Rb2Ce(BO3)2 (#166) / r²SCAN + SOC / valence spin splitting 0.00 meV / valence spin splitting coefficient α 0.00 eV Å / conduction spin splitting 0.00 meV / conduction spin splitting coefficient α 0.00 eV Å
Ga4Sn (#139) / r2SCAN / unscreened plasma energy of free electrons 7.86 eV / least unscreened plasma energy over polarisations 6.47 eV / lowest plasmon 13.66 eV / plasmonic quality −ε1/ε2 at 633 nm 1.2 / sunlight absorbed by an opaque piece 16 % / daylight through a 10 nm film 9 %